Task: estimate the r²SCAN+SOC result for neutral Vac$_\text{Al}$ in Al$_3$Ti$_2$Hf$_2$ (Cmmm) (28-atom cell).
Answer: density of electronic states g(E) within roughly 0.4 eV on either side of the Fermi level 0.621 states/eV per atom

Task: estimate the r2SCAN result for neutral Vac$_\text{In}$ (next to 3 In and 6 Ni) in Sn$_3$In$_3$Ni$_5$Rh (Pmm2) (24-atom cell).
Answer: density of electronic states g(E) within roughly 0.4 eV on either side of the Fermi level 0.509 states/eV per atom

Task: estimate the PBEsol result for neutral Hf$_\text{In}$ in InTi$_2$Hf (P4/mmm) (32-atom cell).
Answer: density of electronic states g(E) within roughly 0.4 eV on either side of the Fermi level 1.184 states/eV per atom

Task: estimate the PBEsol result for Ca$_\text{Yb}$ in cubic Laves phase Ir$_2$Yb (1 in 8).
Answer: density of electronic states g(E) within roughly 0.4 eV on either side of the Fermi level 0.867 states/eV per atom

Task: estimate the vdW-DF-cx result for neutral Vac$_\text{Mg}$ (12-fold site) in Mg$_{17}$Ba$_2$ (R$\bar{3}$m) (38-atom cell).
Answer: density of electronic states g(E) within roughly 0.4 eV on either side of the Fermi level 0.523 states/eV per atom

Task: estimate the optB88-vdW result for P$_\text{N}$ in Pd$_2$Ca$_4$N (I4/mmm) (1 in 5).
Answer: density of electronic states g(E) within roughly 0.4 eV on either side of the Fermi level 0.446 states/eV per atom

Q: What does r2SCAN give for Cu$_\text{Ni}$ (11-fold site) in Ni$_6$CaAs$_4$ (P$\bar{6}$m2) (1 in 18)?
A: The density of electronic states g(E) within roughly 0.4 eV on either side of the Fermi level is 0.555 states/eV per atom.

Q: What does r2SCAN give for Zr$_\text{Nb}$ (12-fold site) in Nb$_5$Se$_4$ (I4/m) (1 in 15)?
A: The density of electronic states g(E) within roughly 0.4 eV on either side of the Fermi level is 0.527 states/eV per atom.

Task: estimate the PBEsol result for Ag$_\text{Ni}$ in NiP$_2$ (Pnnm) (12.5% Ag).
Answer: density of electronic states g(E) within roughly 0.4 eV on either side of the Fermi level 0.302 states/eV per atom

Q: What does HISS give for TiMoAl4 (I-4m2)?
A: The density of electronic states g(E) within roughly 0.4 eV on either side of the Fermi level is 0.383 states/eV per atom.

Q: What does PBEsol give for neutral Vac$_\text{Ti}$ in HfTiCrN$_3$ (P3m1) (24-atom cell) (remark: not the ground state)?
A: The density of electronic states g(E) within roughly 0.4 eV on either side of the Fermi level is 0.309 states/eV per atom, the spin polarisation near the Fermi level is -9.00 %, the net μ$_{spin}$ per cell is 8.487 μB and the largest single-site spin moment (m$_{max}$) is 1.992 μB.

Task: estimate the PBEsol result for a neutral Pt vacancy in Mg3Y3Pt2Al (P31m) (54-atom cell).
Answer: density of electronic states g(E) within roughly 0.4 eV on either side of the Fermi level 0.687 states/eV per atom

Q: What does LDA give for BaSi$_6$ (Cmcm)?
A: The density of electronic states g(E) within roughly 0.4 eV on either side of the Fermi level is 0.346 states/eV per atom.

Task: estimate the HSE06 result for Pt$_\text{Pd}$ (next to 5 Al and 7 Pd) in Al$_3$Pd$_5$ (Pbam) (1 in 20).
Answer: density of electronic states g(E) within roughly 0.4 eV on either side of the Fermi level 0.266 states/eV per atom

Q: What does PBEsol give for a neutral Sr vacancy (next to 3 La, 12 Pt and 1 Sr) in Sr3LaPt8 (Cm) (36-atom cell)?
A: The density of electronic states g(E) within roughly 0.4 eV on either side of the Fermi level is 0.583 states/eV per atom.

Task: estimate the TM result for Hf substituting for Ta (site 1 of 3) in Ta2S3 (P6322) (1 in 24).
Answer: density of electronic states g(E) within roughly 0.4 eV on either side of the Fermi level 0.450 states/eV per atom

Task: estimate the v2-sregTM result for Sn$_2$TiWS$_8$ (C2/m).
Answer: density of electronic states g(E) within roughly 0.4 eV on either side of the Fermi level 0.405 states/eV per atom

Task: estimate the r2SCAN result for Pd$_\text{Co}$ (11-fold site) in Co$_6$CaAs$_4$ (P$\bar{6}$m2) (1 in 18).
Answer: density of electronic states g(E) within roughly 0.4 eV on either side of the Fermi level 0.662 states/eV per atom

Task: estimate the SG4 result for Cu$_5$Se$_2$O (P2$_1$/m).
Answer: density of electronic states g(E) within roughly 0.4 eV on either side of the Fermi level 0.382 states/eV per atom

Task: estimate the r²SCAN+SOC result for Mo$_6$WNb (P4/mmm).
Answer: density of electronic states g(E) within roughly 0.4 eV on either side of the Fermi level 0.473 states/eV per atom

Q: What does HSE06 give for Nb14VPt intermetallic (P4/mmm, tetragonal)?
A: The density of electronic states g(E) within roughly 0.4 eV on either side of the Fermi level is 0.892 states/eV per atom.

Q: What does PBEsol give for a neutral N interstitial in In6Al2N5P3 (Cm) (32-atom cell)?
A: The density of electronic states g(E) within roughly 0.4 eV on either side of the Fermi level is 0.136 states/eV per atom.

Q: What does MS-PBEl give for In substituting for Cd in ThCd2 (P6/mmm) (16.7% In)?
A: The density of electronic states g(E) within roughly 0.4 eV on either side of the Fermi level is 0.716 states/eV per atom.

Task: estimate the AM05 result for V5InBC (Imm2).
Answer: density of electronic states g(E) within roughly 0.4 eV on either side of the Fermi level 0.653 states/eV per atom